With HSE, we obtain for P21/c ZrO₂ co-doped with 6.25% Y on the cation sublattice and 3.12% F on the anion sublattice (fully relaxed, single Zr₃₀Y₂O₆₂F₂ SQS) (remark: not checked against measurements) a shortest edge of the pseudocubic cell of 5.175 Å, a middle edge of the pseudocubic cell of 5.205 Å and a longest edge of the pseudocubic cell of 5.346 Å.
Calculations on the gas-phase reaction Zr(OMe)4(OH2) → Zr(OMe)4 + H2O with a collision-limit estimate on CCSD(T)//PBE0-D3(BJ) (remark: not checked against measurements; at the collision or kT/h limit) yield a log10 of an upper bound on the high-pressure rate constant in s⁻¹ (400 °C) of 13.1.
With GGA-PBEsol, we obtain for Sc on Ta's site in Ta [Im-3m] (remark: this method missed its lab check) a relaxation volume of 3.1 Å³, a slope of the formation energy with tensile biaxial strain in the (110) plane of -39 meV/% and a slope of the formation energy with tensile strain under uniaxial stress along [100] of -11 meV/%.
With a collision-limit estimate on CCSD(T)//PBE0-D3(BJ), we obtain for the gas-phase reaction SiF2(OH)2 → SiF2(OH) + OH (remark: not checked against measurements) a log10 of an upper bound on the high-pressure rate constant in s⁻¹ (200 °C) of -45.7, a log10 of an upper bound on the high-pressure rate constant in s⁻¹ (300 °C) of -34.6 and a log10 of an upper bound on the high-pressure rate constant in s⁻¹ (400 °C) of -26.8.
Calculations on HfBr₄ on O-terminated TiN(111), with a full O layer occupying the next N layer's sites (1.08 intact molecules per nm²) with r2SCAN+rVV10 (remark: an idealized termination) yield a deformation energy of the surface of 0.00 eV, a deformation energy of the adsorbate of 0.00 eV, an interaction energy of the deformed adsorbate and surface of -0.53 eV, a nonlocal dispersion term of the adsorption energy of -0.43 eV, a zero-point energy change on adsorption of 0.01 eV and a highest harmonic wavenumber of the adsorbate of 277 cm-1.
With r2SCAN-D4//ωB97X-D3(BJ), we obtain for neutral loss of SiH₃ on electron ionization of gaseous In(SiH₃)₂ (products: In(SiH₃)⁺ + SiH₃ + 2 e⁻) (remark: not checked against measurements) a thermochemical threshold energy at 0 K of 8.38 eV.
Calculations on the reaction MoO2Cl2 → MoO2Cl* + Cl* at a full inhibitor layer of aniline (bound by aniline → aniline*; 0.9 per nm²) on a-Al₂O₃ with 7.2 F/nm² (1.11 nm² periodic slab, gas held at 10 Pa) with transition-state theory on ωB97M-V//r2SCAN+rVV10 (remark: not checked against measurements; from a constrained structure, not a true saddle; in the adsorbed product the ligand only bridges to the surface; one patch of a glass that a learned potential made; the constraint may raise the top; the product can fall back, so it assumes a further step that takes 1 s; the slab has a lower form; with estimated vibrations) yield a log10 of the net rate per site in s⁻¹, ignoring competing reactions (250 °C) of -6.6, a log10 of the net rate per site in s⁻¹, ignoring competing reactions (400 °C) of -8.1 and a log10 of the net rate per site in s⁻¹, ignoring competing reactions (550 °C) of -9.0.
With rev-vdW-DF2, we obtain for IrF adsorbed on Ir(111) precovered with 2.9 I per nm² (1.03 nm² cell) (remark: this method missed its lab check on clean surfaces) a formation energy (against Ir(s), HF(g) and H2(g)) of 0.75 eV and a change in adsorption energy from the clean surface (positive if weaker) of 0.05 eV.
Calculations on the gas-phase dissociative ionization e⁻ + AlMe3(OH2) → AlMe3⁺ + H2O + 2 e⁻ with ωB97M-V//ωB97X-D3(BJ) (remark: not checked against measurements) yield a thermochemical threshold energy at 0 K of 9.55 eV.
With r2SCAN+rVV10//rev-vdW-DF2, we obtain for the dissociation of adsorbed CoO(CH₂CHCH₂) into adsorbed Co(CH₂CHCH₂) and O on Co(0001) (remark: the same calculation in rev-vdW-DF2 missed its lab check) an activation barrier from the adsorbed reactant of 0.49 eV.
Calculations on tetrakis(dimethylamido)hafnium adsorbed on a full inhibitor layer of (diethylamino)trimethylsilane (bound by SiMe3(NEt2) → SiC7H18N* + ½ H2; 2.0 per nm²), less one molecule per cell, on bare W(110) (1.48 nm² cell) with r2SCAN+rVV10 (remark: not checked against measurements) yield a molecular adsorption energy (negative if bound) of -1.81 eV.
Calculations on Br atom elimination from CoBr(CO)₂ upon gas-phase electron capture to leave the Co(CO)₂⁻ anion with r2SCAN-D4//ωB97X-D3(BJ) (remark: not checked against measurements; a ground state's spin is unsure) yield a thermochemical threshold energy at 0 K of 2.34 eV.
Calculations on orthorhombic LuAl [#57] (r2SCAN-optimized geometry with lattice parameters c < a < b) with HSE06 + Boltzmann transport with a constant relaxation time (remark: the same calculation in r2SCAN missed its lab check on Hall coefficients for a constant mean free path; the mean Hall coefficient's sign depends on the scattering that is assumed) yield an ordinary weak-field Hall coefficient at 295 K (negative if electron-like) (field along a) of 3.57 ×10⁻¹⁰ m³/C, an ordinary weak-field Hall coefficient at 295 K (negative if electron-like) (field along b) of -0.431 ×10⁻¹⁰ m³/C, an ordinary weak-field Hall coefficient at 295 K (negative if electron-like) (field along c) of 0.559 ×10⁻¹⁰ m³/C and an ordinary weak-field Hall coefficient at 295 K (negative if electron-like) (averaged over directions) of 1.23 ×10⁻¹⁰ m³/C.
With r²SCAN, we obtain for C interstitial migration in anatase titania [#141] (path: the lowest for long-range travel, charge +4) (remark: not checked against measurements) a lowest principal value of the saddle's elastic dipole less the ground state's orientation average (positive if it expands the crystal) of 0.4 eV, a middle principal value of the saddle's elastic dipole less the ground state's orientation average (positive if it expands the crystal) of 2.9 eV and a highest principal value of the saddle's elastic dipole less the ground state's orientation average (positive if it expands the crystal) of 4.3 eV.
With r²SCAN, we obtain for orthorhombic TaRh₂ [#62] (r2SCAN-optimized geometry with lattice parameters b < a < c) a ballistic conductance per area (across the (111) plane) of 0.305 ×10¹⁵ S/m².
With LAK on r2SCAN geometries, we obtain for an O atom (bonded to 1 In and 2 Ga; 3.38 Å from the defect) at interstitial H (charge +1; as a hydroxyl; nearest metals In at 2.5 Å, Ga at 2.5 Å, In at 2.6 Å, Ga at 3.0 Å and Ga at 3.0 Å) in a-In–Ga–Zn–O with cation ratio In:Ga:Zn = 1:2:1 (remark: such values missed their lab check; a learned potential made the glass; includes a lasting rearrangement of the glass) a quadrupole coupling C_Q of ¹⁷O of 6.10 MHz.
Calculations on F at an interstitial site (Fᵢ) in orthorhombic GeAsSe [#52] (dopant-favourable growth limit, μ_F − μ_F(elemental) = -3.22 eV) with r2SCAN+rVV10 with HSE06 band edges (remark: a lower state may be missing; not checked against measurements) yield a formation energy with Fermi level at valence band top (charge +1) of 0.36 eV, a formation energy with Fermi level at valence band top (charge 0) of 2.20 eV, a formation energy with Fermi level at valence band top (charge -1) of 2.48 eV and a formation energy with Fermi level in mid gap of 1.35 eV.
With LAK on r2SCAN geometries, we obtain for an O atom (neighbours Ga at 1.90 Å (which has 4 O), In at 2.11 Å (4 O), In at 2.17 Å (5 O); 2.44 Å from the defect) at an O vacancy (charge +1; the missing O was bonded to 3 In and 1 Zn; nearest metals In at 2.1 Å, Zn at 2.2 Å, In at 2.3 Å, In at 2.5 Å and Ga at 3.3 Å) in a-In–Ga–Zn–O with cation ratio In:Ga:Zn = 2:1:1 (remark: a learned potential made the glass; it may ionize in a larger cell; this form is never the stable one in HSE06) a net s spin on the atom (in its PAW sphere) of 0.010 electrons and a net p spin on the atom (in its PAW sphere) of 0.028 electrons.
With scalar-relativistic r2SCAN, we obtain for the isolated neutral Cr–Co diatomic system (most stable electronic state found) a highest occupied orbital energy (0.5 Å apart) of -4.14 eV, a highest occupied orbital energy (0.6 Å apart) of -4.32 eV, a highest occupied orbital energy (0.7 Å apart) of -4.18 eV, a highest occupied orbital energy (0.8 Å apart) of -3.16 eV, a highest occupied orbital energy (0.9 Å apart) of -3.40 eV and a highest occupied orbital energy (1 Å apart) of -3.40 eV.
With r2SCAN + transition-state theory, we obtain for an interstitial H2 molecule in amorphous In-Ga-Zn oxide (In:Ga:Zn = 4:1:1) (mean over sites beside voids) (remark: a learned potential made the glass; not checked against measurements) a log10 of the lowest-barrier hop's rate per second (charge 0, H2 moves to another place, at 100 °C) of -1.5, a log10 of the lowest-barrier hop's rate per second (charge 0, H2 moves to another place, at 250 °C) of 2.4 and a log10 of the lowest-barrier hop's rate per second (charge 0, H2 moves to another place, at 400 °C) of 4.6.
With r2SCAN-D4//ωB97X-D3(BJ), we obtain for the reaction Si(SH)₃(g) + e⁻ → Si(SH)₂(g) + SH⁻(g) (remark: not checked against measurements) a thermochemical threshold energy at 0 K of -0.08 eV.
Calculations on an In atom (bonded to 5 O; to 6 O without the defect; 3.93 Å from the defect) at interstitial H (charge -1; as a hydroxyl; nearest metals In at 2.5 Å, In at 2.6 Å, In at 2.6 Å, In at 2.7 Å and In at 3.0 Å) in amorphous In-Zn oxide (In:Zn = 5:1) with r²SCAN (remark: such values missed their lab check, which had only other elements; a learned potential made the glass; it may ionize in a larger cell; metals trap two of the electrons, and in HSE06 such forms are almost never as stable as charge +1; includes a lasting rearrangement of the glass) yield a quadrupole coupling C_Q of ¹¹⁵In of 262 MHz and a field-gradient asymmetry η of 0.73.
With r2SCAN + Boltzmann transport with a constant relaxation time, we obtain for LaRhZn [Pnma] (r2SCAN structure, axes b < a < c) (remark: this method missed its lab check on Hall coefficients for a constant mean free path; a component's sign depends on the scattering that is assumed; so anisotropic that a polycrystal's value can lie far from the mean) an ordinary weak-field Hall coefficient at 295 K (negative if electron-like) (field along a) of -7.15 ×10⁻¹⁰ m³/C, an ordinary weak-field Hall coefficient at 295 K (negative if electron-like) (field along b) of -3.49 ×10⁻¹⁰ m³/C, an ordinary weak-field Hall coefficient at 295 K (negative if electron-like) (field along c) of 0.247 ×10⁻¹⁰ m³/C and an ordinary weak-field Hall coefficient at 295 K (negative if electron-like) (averaged over directions) of -3.47 ×10⁻¹⁰ m³/C.
Calculations on the gas-phase dissociative ionization e⁻ + GeH2Me → GeH2⁺ (as loosely held pieces) + CH3 + 2 e⁻ with ωB97M-V//ωB97X-D3(BJ) (remark: not checked against measurements) yield a thermochemical threshold energy at 0 K of 10.83 eV.